Simulation summary

compound; case; method; remark; mean distance from P to 3 P neighbours (for the defect's P, 64-site cell, one k-point) [Å]; mean distance from Mg to 3 P neighbours (for the defect's Mg, 64-site cell, one k-point) [Å]
zinc-blende InP; Mg_In-P_In complex, q = -1, point group C1; RPBE at r2SCAN's lattice; further local modes may be missing; 2.261; 2.515